Relaxed structures from a DFT study of Si on Ga's site near the interface of Si3N4 on the polar faces of Al0.25Ga0.75N

They can include metastable forms and reference structures, such as a clean host or a free molecule. Learned potentials proposed many of the starting structures, and made any amorphous part.

A periodic cell (Al40Ga109H42N292Si101, charge +1), relaxed in HSE06:
584
Lattice="11.0371 11.4701 0 -11.9201 11.4701 0 -0.3003 -0.2072 23.7841" pbc="T T T"
H -4.188 10.319 0.019
H 7.294 10.316 0.023
N 0.041 6.631 0.541
N -1.724 12.674 0.474
N 9.758 12.675 0.479
N -0.402 18.103 0.533
N -2.302 4.411 0.682
N -2.746 15.881 0.678
N 0.75 3.525 0.836
N -0.916 9.683 0.828
N -7.175 11.08 0.772
N 4.305 11.076 0.77
N -4.931 13.455 0.816
N 6.55 13.452 0.805
N -8.088 14.186 0.83
N 3.39 14.186 0.831
N 0.309 14.994 0.835
N -5.834 16.498 0.77
N 5.648 16.499 0.764
N 1.681 20.373 0.847
N -1.357 21.154 0.829
N -3.175 7.374 0.919
N -6.236 8.045 0.916
N 5.244 8.041 0.925
N 2.123 8.899 0.855
N -3.616 18.845 0.92
N 3.099 5.811 0.979
N -4.009 10.423 1.006
N 7.471 10.422 1.01
N -10.284 11.893 0.989
N 1.194 11.886 0.964
N 2.659 17.278 0.968
Ga -3.174 13.97 1.241
Ga 8.302 13.969 1.24
Ga -1.341 7.86 1.329
Al -2.228 10.972 1.316
Al 9.251 10.973 1.318
Ga -1.779 19.329 1.33
Al 0.402 1.686 1.361
Ga 2.576 4.093 1.433
Ga -0.526 4.874 1.396
Ga -3.646 5.574 1.44
Ga 1.785 7.053 1.379
Al 0.837 10.19 1.426
Ga -5.382 11.744 1.42
Ga 6.095 11.746 1.421
Ga -8.552 12.369 1.438
Ga 2.922 12.366 1.433
Al -0.037 13.151 1.355
Ga -6.237 14.665 1.398
Ga 5.244 14.664 1.395
Ga -0.967 16.344 1.391
Ga -4.084 17.045 1.438
Ga 1.345 18.522 1.372
Al 0.396 21.659 1.425
Al 4.765 6.269 1.458
Ga -4.492 8.633 1.542
Ga 6.989 8.633 1.547
Ga -7.579 9.331 1.494
Ga 3.901 9.333 1.496
Ga 2.137 15.565 1.455
Al 4.323 17.74 1.453
N -2.252 10.938 3.235
N 9.229 10.942 3.239
N 0.361 1.772 3.291
N -2.686 2.517 3.254
N -0.505 4.842 3.321
N -1.376 7.84 3.292
N 0.862 10.07 3.334
N -0.086 13.226 3.273
N -3.133 13.987 3.255
N -0.957 16.318 3.306
N -1.819 19.312 3.293
N 0.419 21.547 3.334
N 2.574 4.052 3.384
N -3.648 5.546 3.367
N -6.65 6.331 3.375
N 4.814 6.323 3.393
N 1.74 7.101 3.395
N -7.582 9.328 3.422
N 3.897 9.321 3.423
N -5.395 11.676 3.371
N 6.084 11.675 3.371
N -8.425 12.44 3.4
N 3.052 12.425 3.382
N -6.272 14.793 3.371
N 5.22 14.793 3.356
N 2.133 15.524 3.403
N -4.098 17.018 3.365
N 1.291 18.584 3.371
N -4.53 8.615 3.451
N 6.945 8.613 3.458
Ga -1.383 1.246 3.941
Ga -2.275 4.285 3.948
Al 3.036 5.806 3.901
Ga -0.934 9.649 3.929
Ga -10.235 11.915 3.905
Ga 1.245 11.917 3.912
Ga -1.824 12.713 3.939
Ga -4.925 13.483 3.92
Ga 6.555 13.484 3.923
Ga -2.716 15.758 3.947
Al 2.601 17.299 3.915
Ga -1.375 21.116 3.93
Ga 0.82 3.53 3.955
Ga -0.039 6.612 3.991
Ga -3.149 7.343 3.974
Al -6.263 8.081 4.013
Al 5.212 8.079 4.014
Al 2.142 8.851 3.999
Ga -4.025 10.435 3.967
Ga 7.452 10.437 3.968
Ga -7.133 11.146 4.032
Ga 4.344 11.145 4.033
Ga -8.031 14.24 3.979
Ga 3.461 14.226 3.986
Ga 0.361 14.991 3.962
Al -5.828 16.527 3.973
Al 5.649 16.526 3.973
Ga -0.474 18.078 3.991
Ga -3.589 18.812 3.976
Al 1.697 20.323 3.997
N 2.561 17.312 5.845
N -1.359 1.246 5.897
N -2.191 4.292 5.899
N -5.36 5.042 5.858
N 2.959 5.682 5.905
N -0.033 6.558 5.941
N -3.142 7.359 5.911
N -6.288 8.138 5.892
N 5.174 8.104 5.896
N 2.171 8.82 5.9
N -9.314 8.854 5.898
N -0.944 9.65 5.881
N -4.062 10.46 5.92
N 7.424 10.455 5.921
N -10.226 11.932 5.884
N 1.252 11.921 5.889
N -1.833 12.699 5.893
N -4.965 13.439 5.898
N 6.553 13.428 5.898
N 3.456 14.217 5.928
N 0.333 15.011 5.918
N -2.671 15.769 5.898
N -5.814 16.513 5.858
N -0.473 18.028 5.941
N -3.587 18.83 5.912
N -1.385 21.123 5.881
N 0.93 3.591 5.971
N 4.369 11.121 5.985
N -7.124 11.157 5.986
N -8.139 14.332 5.97
Ga -2.714 2.499 6.515
Si 2.572 4.047 6.523
Al -0.475 4.815 6.529
Ga -3.593 5.555 6.495
Ga -6.701 6.322 6.512
Ga 4.783 6.3 6.524
Al 1.707 7.075 6.496
Ga -1.372 7.878 6.534
Ga -4.504 8.646 6.504
Ga 6.974 8.64 6.503
Al -7.588 9.372 6.522
Al 3.893 9.359 6.526
Ga -10.649 10.139 6.545
Ga 0.831 10.137 6.546
Ga -2.271 10.917 6.543
Ga 9.215 10.92 6.543
Al -5.377 11.687 6.532
Al 6.106 11.683 6.53
Ga -3.168 13.971 6.509
Ga -6.259 14.748 6.535
Ga 5.229 14.728 6.531
Ga 2.129 15.52 6.519
Al -0.936 16.269 6.521
Ga -4.039 17.029 6.498
Al 1.283 18.561 6.488
Ga -1.806 19.343 6.533
Ga 0.405 1.729 6.564
Ga -8.489 12.439 6.566
Ga 3.011 12.432 6.562
Ga -0.059 13.204 6.553
N 2.609 4.012 8.312
N -0.483 4.791 8.414
N -3.647 5.551 8.428
N 1.724 7.091 8.376
N -4.534 8.626 8.446
N 6.944 8.624 8.445
N -7.557 9.332 8.409
N 3.922 9.325 8.412
N -5.386 11.687 8.433
N 6.096 11.685 8.433
N -3.169 13.972 8.449
N -0.93 16.258 8.416
N -4.095 17.023 8.43
N 1.285 18.564 8.378
N 0.42 1.703 8.521
N -2.72 2.501 8.453
N -6.65 6.315 8.47
N 4.825 6.31 8.471
N -1.374 7.91 8.473
N -10.634 10.19 8.515
N 0.845 10.185 8.516
N -2.269 10.913 8.493
N 9.213 10.915 8.492
N -8.501 12.476 8.515
N 2.981 12.469 8.522
N -0.027 13.168 8.523
N -6.294 14.757 8.48
N 5.191 14.753 8.487
N 2.17 15.476 8.479
N -1.815 19.38 8.473
Ga -2.283 4.308 9.029
Al -5.372 5.032 9.048
Ga -0.044 6.608 9.029
Ga -3.168 7.359 9.016
Al -6.257 8.089 9.027
Al 5.224 8.093 9.03
Ga -2.72 15.779 9.028
Ga -0.479 18.07 9.024
Ga -3.605 18.829 9.016
Ga -1.396 1.233 9.109
Ga 0.832 3.515 9.107
Ga 3.023 5.827 9.069
Ga -9.325 8.854 9.108
Ga 2.154 8.86 9.111
Ga -4.053 10.407 9.086
Ga 7.426 10.409 9.084
Ga -7.166 11.131 9.063
Ga 4.31 11.134 9.064
Ga -1.835 12.705 9.106
Ga -4.939 13.466 9.091
Ga 6.537 13.468 9.091
Al -8.02 14.225 9.072
Al 3.456 14.227 9.101
Ga 0.402 14.983 9.128
Al -5.808 16.503 9.054
Ga 2.581 17.283 9.088
Ga -0.921 9.695 9.192
Al -10.205 11.916 9.166
Al 1.275 11.922 9.164
Ga -1.361 21.161 9.192
N -2.28 4.311 10.949
N -5.349 4.999 10.941
N -0.019 6.64 10.945
N -3.137 7.379 10.922
N -6.269 8.085 10.913
N 5.208 8.08 10.913
N -2.727 15.782 10.949
N -5.794 16.469 10.941
N -0.461 18.109 10.946
N -3.58 18.848 10.922
N -1.408 1.294 11.048
N 2.96 5.827 11.007
N -4.052 10.411 11.047
N 7.43 10.409 11.046
N -7.217 11.05 10.999
N 4.265 11.044 11.002
N -1.857 12.764 11.047
N -8.032 14.247 10.965
N 3.461 14.233 10.999
N 2.523 17.31 11.034
N 0.831 3.502 11.088
N -9.302 8.805 11.074
N 2.178 8.801 11.073
N -10.237 11.918 11.078
N 1.243 11.917 11.084
N 6.597 13.449 11.059
N -4.889 13.452 11.056
N 0.378 14.964 11.124
N -0.924 9.753 11.208
N -1.364 21.223 11.208
Ga -0.51 4.864 11.521
Ga -0.952 16.332 11.526
Al 0.357 1.711 11.63
Al -2.693 2.577 11.576
Ga -3.619 5.618 11.582
Ga -6.697 6.269 11.557
Ga 4.781 6.268 11.552
Ga -1.384 7.9 11.604
Ga -4.498 8.593 11.564
Ga 6.982 8.593 11.564
Al -7.555 9.263 11.601
Al 3.926 9.263 11.602
Ga -5.458 11.637 11.593
Ga 6.023 11.636 11.593
Al -0.09 13.175 11.643
Al -3.137 14.049 11.576
Ga -6.26 14.698 11.619
Ga 5.226 14.697 11.629
Ga -4.058 17.088 11.583
Ga -1.823 19.366 11.603
Al 1.667 7.068 11.67
Ga -8.452 12.439 11.689
Ga 3.031 12.434 11.702
Al 1.226 18.539 11.675
Ga 2.603 4.056 11.78
Ga -2.351 11.027 11.756
Ga 9.13 11.025 11.757
Ga 2.162 15.526 11.781
Ga -10.538 10.112 11.867
Ga 0.941 10.115 11.867
H 0.258 1.542 13.21
H -0.208 12.97 13.22
H -8.237 12.61 13.264
H 3.258 12.585 13.284
N -2.534 2.943 13.38
N -0.678 5.192 13.446
N 4.999 6.103 13.447
N -4.503 8.272 13.449
N 6.973 8.271 13.448
N -5.826 11.5 13.424
N 5.655 11.495 13.425
N -2.981 14.414 13.38
N -3.4 5.764 13.493
N -6.469 6.101 13.453
N 1.391 7.151 13.541
N -1.491 7.806 13.494
N -1.126 16.666 13.451
N -3.847 17.234 13.495
N 0.944 18.626 13.545
N -1.936 19.278 13.493
N -7.426 8.686 13.551
N 4.053 8.687 13.55
N 2.946 4.275 13.651
N -6.353 14.609 13.72
N 5.13 14.607 13.731
N 2.507 15.748 13.657
N -9.91 9.832 13.811
N 1.567 9.828 13.811
N -2.901 11.474 13.805
N 8.581 11.473 13.804
H -0.017 4.528 13.876
Si -2.324 4.562 13.927
H -7.22 9.617 13.945
H 4.259 9.619 13.944
H -5.381 14.866 13.925
H 6.1 14.863 13.945
Si -2.769 16.033 13.929
H -0.462 16.002 13.876
Si -3.087 7.406 14.007
Si -5.994 7.611 14.041
Si 5.482 7.612 14.039
Si -3.531 18.876 14.007
Si -0.217 6.835 14.112
Si -0.662 18.308 14.114
Si -7.374 16.121 14.212
Si 4.107 16.121 14.216
H 0.452 2.65 14.309
Si 2.378 8.344 14.311
H 0.011 14.118 14.307
Si 1.936 19.816 14.313
H -2.162 10.982 14.358
H 9.319 10.981 14.358
Si -4.524 11.195 14.488
Si 6.956 11.194 14.488
Si -6.302 12.828 14.46
Si 5.172 12.824 14.457
Si -3.076 13.197 14.566
Si 8.402 13.197 14.567
N 0.555 3.392 15.009
N 0.114 14.861 15.008
Si 2.173 3.907 15.124
Si -10.581 10.606 15.109
Si 0.897 10.605 15.108
Si 1.732 15.377 15.125
N -4.654 12.862 15.151
N 6.825 12.86 15.15
N -10.393 12.278 15.378
N 1.088 12.276 15.378
N -0.805 10.654 15.528
N -1.247 22.125 15.529
N -2.272 4.317 15.593
N -2.716 15.785 15.595
N 5.683 7.656 15.749
N -3.02 7.854 15.712
N -8.55 14.217 15.703
N 2.928 14.217 15.707
N -3.463 19.323 15.713
N -1.375 1.84 15.764
N -5.795 7.657 15.751
N -4.894 10.182 15.785
N 6.586 10.181 15.786
N 4.22 11.949 15.769
N -7.258 11.951 15.768
N -1.817 13.31 15.764
N -0.39 6.787 15.863
N -7.224 16.309 15.942
N 4.256 16.31 15.947
N -0.834 18.258 15.865
Si -0.86 3.461 16.026
N -8.674 8.05 16.003
N 2.804 8.048 16.002
Si -1.302 14.931 16.025
Si -0.095 0.811 16.136
Si -0.536 12.28 16.134
Si -8.896 12.657 16.141
Si 2.584 12.656 16.143
H -2.442 5.105 16.201
N 1.943 5.257 16.25
H -2.882 16.574 16.203
Si -4.448 8.592 16.289
Si 7.029 8.591 16.289
N 1.501 16.726 16.252
Si -1.676 7.582 16.746
Si -7.11 7.935 16.744
Si 4.368 7.934 16.744
N -10.198 10.024 16.746
N 1.28 10.022 16.745
Si -2.12 19.052 16.747
Si -6.212 10.871 16.776
Si 5.267 10.871 16.776
Si -7.389 14.82 16.841
Si 4.09 14.82 16.843
H -5.506 13.534 16.929
H 5.971 13.532 16.928
Si 0.488 5.752 17.005
Si 0.045 17.223 17.005
Si 3.435 5.4 17.053
Si -0.37 10.201 17.148
Si 2.994 16.87 17.055
Si -0.811 21.671 17.148
Si -8.973 9.165 17.444
Si 2.506 9.164 17.444
N -7.241 9.582 17.373
N 4.238 9.58 17.373
N -0.413 4.217 17.468
N -0.855 15.687 17.467
N -6.234 13.837 17.581
N 5.245 13.836 17.581
H -4.67 6.054 17.698
H -5.113 17.524 17.699
N -1.183 8.916 17.786
N -9.33 12.834 17.787
N 2.149 12.833 17.788
N -1.626 20.387 17.787
N -0.146 0.316 17.859
N -2.079 6.433 17.942
N 4.049 6.708 17.949
N -0.588 11.786 17.858
N -2.522 17.903 17.943
N -4.402 8.774 18.004
N 7.076 8.773 18.004
N -5.08 11.596 18.031
N 6.398 11.595 18.032
N 3.607 18.179 17.95
N 3.493 4.012 18.059
N 3.052 15.482 18.061
H -9.888 12.098 18.189
H 1.59 12.097 18.19
N 0.601 6.75 18.438
N 0.159 18.221 18.438
H -3.176 13.617 18.524
H 8.299 13.619 18.533
Si -3.549 5.997 18.652
Si -4.114 10.366 18.73
Si 7.363 10.365 18.729
Si -3.991 17.467 18.652
Si -9.248 14.207 18.796
Si 2.232 14.206 18.797
Si -1.417 3.895 18.907
Si -1.859 15.365 18.906
N -1.828 2.214 18.979
Si -6.018 12.756 19.01
Si 5.46 12.756 19.01
N -2.27 13.683 18.978
N -3.123 4.435 19.203
Si -0.912 6.518 19.226
N -9.372 8.85 19.182
N 2.107 8.849 19.183
N -3.566 15.904 19.203
Si -1.354 17.988 19.227
Si -1.116 0.687 19.273
Si -1.557 12.158 19.273
N -2.505 10.676 19.352
N 8.973 10.677 19.352
Si -1.373 9.301 19.485
Si -1.815 20.771 19.486
Si -4.98 8.129 19.567
Si 6.498 8.129 19.567
Si 4.269 6.285 19.67
Si 3.828 17.754 19.67
N 1.301 3.036 19.828
Si 1.6 7.27 19.785
N -6.941 11.411 19.812
N 4.538 11.41 19.812
N 0.86 14.506 19.827
Si 1.159 18.739 19.784
N -0.547 4.984 19.934
N -0.989 16.453 19.933
N -8.109 13.771 19.982
N 3.373 13.769 19.98
N -6.5 16.382 20.032
N 4.98 16.382 20.031
N 2.56 5.866 20.126
N -3.982 6.867 20.101
N -6.587 7.931 20.119
N 4.891 7.931 20.119
N 2.119 17.336 20.125
N -4.425 18.336 20.101
N -1.583 7.778 20.17
N -4.841 9.758 20.17
N 6.638 9.757 20.17
N -5.526 13.96 20.227
N 5.955 13.96 20.226
N -2.027 19.249 20.17
Si -4.375 4.06 20.295
Si -4.818 15.531 20.295
N -0.027 9.893 20.435
Si -9.762 10.066 20.421
Si 1.717 10.067 20.421
N -9.783 11.793 20.358
N 1.696 11.793 20.359
N -0.47 21.363 20.436
Si 1.126 4.664 20.468
Si 0.684 16.134 20.467
Si -7.028 14.843 20.613
Si 4.452 14.842 20.612
Si -6.696 9.744 20.651
Si 4.782 9.745 20.651
Si -8.15 12.207 20.652
Si 3.329 12.207 20.654
Si 1.127 1.603 20.904
Si 0.686 13.074 20.905
N -0.491 0.939 20.998
H -0.386 10.704 20.953
N -0.932 12.409 20.997
H -0.828 22.175 20.953
Si -2.788 7.379 21.319
Si -3.231 18.847 21.319
H -0.296 19.694 21.347
N 0.695 7.366 21.402
H 0.148 8.225 21.351
N 0.252 18.836 21.398
N -8.34 9.892 21.518
N 3.139 9.891 21.518
Si -4.217 10.093 21.767
Si 7.261 10.091 21.768
N -4.132 4.327 22.037
N -3.547 11.748 22.019
N 7.934 11.746 22.025
N -4.576 15.796 22.037
N 0.774 4.83 22.185
N -1.934 6.033 22.218
N -3.28 8.744 22.179
N 8.197 8.742 22.18
N 0.331 16.301 22.183
N -2.378 17.502 22.214
N -5.949 10.152 22.255
N 5.531 10.15 22.255
H -4.355 12.302 22.316
H 7.127 12.297 22.332
N -7.855 12.412 22.332
N 3.624 12.413 22.332
N -7.415 15.116 22.271
N 4.065 15.116 22.269
Si -1.667 1.255 22.373
N 1.663 2.296 22.398
N -1.373 3.035 22.386
H -6.017 6.143 22.396
H 5.46 6.143 22.402
Si -2.11 12.727 22.372
N 1.224 13.768 22.396
N -1.815 14.506 22.384
Si -0.168 6.24 22.491
Si -0.611 17.711 22.489
Si -2.522 4.409 22.689
Si -2.964 15.877 22.687
Si -7.429 10.829 22.802
Si 4.05 10.829 22.801
Si -6.16 16.222 22.794
Si 5.319 16.223 22.791
Si 0.363 3.349 22.892
Si -8.5 13.883 22.89
Si 2.978 13.884 22.893
Si -0.075 14.821 22.894
H 1.888 8.675 23.618
H -1.262 9.459 23.59
H 1.449 20.154 23.611
H -1.706 20.928 23.591
H -3.529 7.332 23.694
H -6.507 7.888 23.681
H 4.974 7.881 23.689
H -3.969 18.806 23.695
